{"compound": "Si4O5N2 on Si(001)", "system": "Si dangling bond (backed by three Si, a model of the Pb1 centre) near the interface, 1.0 Å into the Si from interface 2, total charge 0, reaction: Si-H + H′2 → Si-H′ + HH′", "method": "r2SCAN+rVV10 + transition-state theory with a kT/h prefactor", "remark": "one path at one site in one model; an end point may not be fully relaxed; the same calculation in HSE06 missed its lab check", "log10(kf/s⁻¹) with zero-point energy correction at 125 °C": -26.2, "log10(kf/s⁻¹) with zero-point energy correction at 400 °C": -10.0, "log10(k_reverse [s⁻¹]) at 125 °C, incl. ZPE": -26.2, "log10(k_reverse [s⁻¹]) at 400 °C, incl. ZPE": -10.0}
{"compound": "wurtzite GaN with Lu on 16.7% of the cation sites", "system": "(0001) film at +1% biaxial strain, one quasi-random Ga40Lu8N48 cell", "method": "r2SCAN+rVV10", "remark": "not checked against measurements", "ε⊥^S (static, E ⊥ c)": 10.32, "static k value along c at fixed strain": 12.05}
{"compound": "pair of neutral Sc and Ru atoms in vacuum", "system": "lowest-lying state found, measured from the free-atom dissociation limit", "method": "scalar-relativistic CCSD(T)", "remark": "not checked against measurements", "interatomic potential energy U(r) at r = 0.3 Å [eV]": 6410.0, "interatomic potential energy U(r) at r = 0.35 Å [eV]": 4316.4, "interatomic potential energy U(r) at r = 0.4 Å [eV]": 3000.9, "interatomic potential energy U(r) at r = 0.45 Å [eV]": 2159.0, "interatomic potential energy U(r) at r = 0.5 Å [eV]": 1590.5, "interatomic potential energy U(r) at r = 0.6 Å [eV]": 910.4}
{"compound": "clean (110) surface of tungsten", "system": "MoF6 adsorbed on a full inhibitor layer of pyridine (bound by pyridine → C5H4N* + ½ H2; 4.7 per nm²), less one molecule per cell,, surface cell area 1.48 nm², p = 10 Pa", "method": "transition-state theory on r2SCAN+rVV10", "remark": "not checked against measurements; it binds more strongly between the inhibitors; the adsorbed precursor is ionized, so this holds only at about one per cell; with estimated vibrations", "common logarithm of the fraction of sites occupied by the intact molecule at equilibrium at 400 °C, disregarding reactions": 0.0}